Calculated properties

Compound, Case, Functional, Remark, ΔE_elec of reaction [eV], "Free energy change of the reaction at 200 °C, 1 bar of each gas [eV]", "Free energy change of the reaction at 300 °C, 1 bar of each gas [eV]", "Free energy change of the reaction at 400 °C, 1 bar of each gas [eV]"
reaction HfCp2Cl2(g) + SiH3N(CH3)2(g) → HfSi(s) + 2 CpH(g) + CH3NCH2(g) + 2 HCl(g), -, rev-vdW-DF2, "this method missed its lab check, putting depositions too far uphill", 4.93, 2.68, 2.25, 1.82
reaction Cu(acac)2(g) + 4 AlCl3(g) → Cu(s) + 4 AlCl(g) + 3 C2H2(g) + 4 CO(g) + 8 HCl(g), acac: acetylacetonate, RPBE//rev-vdW-DF2, "this method missed its lab check, putting depositions too far uphill", 23.98, 12.58, 10.52, 8.45
reaction WO2Cl2(g) + 3/2 Si2H6(g) → W(s) + SiCl2(g) + 2 SiO(g) + 9/2 H2(g), -, rev-vdW-DF2, "this method missed its lab check, putting depositions too far uphill", 3.03, -0.17, -0.77, -1.38
reaction Ti(N(CH3)2)3Cp(g) + Si2H6(g) → TiSi2(s) + CpH(g) + 3 CH3NCH2(g) + 4 H2(g), -, rev-vdW-DF2, "this method missed its lab check, putting depositions too far uphill", 3.77, -0.64, -1.43, -2.22
"reaction of gaseous MoI4 with 12 SiH2Cl2(g) to give solid MoSi2, 8 SiHCl3(g), 2 SiI2(g) and 8 H2(g)", -, r2SCAN+rVV10//rev-vdW-DF2, "this method missed its lab check, putting depositions too far uphill", -0.45, -3.00, -3.44, -3.91
reaction Ru(CH2CHCHCH2)(PhEt)(g) → Ru(s) + cyclo[C(CHCH2)CHCHCHCHCH](g) + 2 C2H4(g), PhEt: ethylbenzene, r2SCAN+rVV10//rev-vdW-DF2, "this method missed its lab check, putting depositions too far uphill", 0.75, -1.07, -1.42, -1.76
reaction 3 Zr(CH3O)(MeCp)2(CH3)(g) + 2 SiCl4(g) → ZrSi2(s) + 2 ZrCl4(g) + 6 cyclo[C(CH2)CHCHCHCH](g) + 3/2 C2H2(g) + 3 CO(g) + 21/2 H2(g), -, optB88-vdW//rev-vdW-DF2, "this method missed its lab check, putting depositions too far uphill", 21.20, 6.40, 3.88, 1.36
reaction Co(EtCp)2(g) + 5 HCHO(g) → Co(s) + 2 cyclo[C(CHCH3)CHCHCHCH](g) + 5 CO(g) + 6 H2(g), -, RPBE//rev-vdW-DF2, "this method missed its lab check, putting depositions too far uphill", 3.25, -2.35, -3.28, -4.22
reaction 7 Al(C2H5)3(g) + ZrCl4(g) → ZrAl3(s) + 4 Al(C2H5)2Cl(g) + 13 C2H4(g) + 13/2 H2(g), -, r2SCAN+rVV10//rev-vdW-DF2, "this method missed its lab check, putting depositions too far uphill", 11.58, 0.39, -1.56, -3.51
"gas–solid reaction RhH(PF3)4(g) + 1/4 O2(g) → Rh(s) + 4 PF3(g) + 1/2 H2O(g), written per RhH(PF3)4 molecule", -, RPBE//rev-vdW-DF2, "this method missed its lab check, putting depositions too far uphill", 0.37, -2.23, -2.74, -3.23
reaction Ni(CH2CHCH2)2(g) + 3 [Al(CH3)2Cl]2(g) + 5/2 H2(g) → NiAl(s) + 2 Al(CH2CHCH2)(CH3)2(g) + 3 Al(CH3)Cl2(g) + 5 CH4(g), -, rev-vdW-DF2, "this method missed its lab check, putting depositions too far uphill", -1.04, -3.29, -3.81, -4.30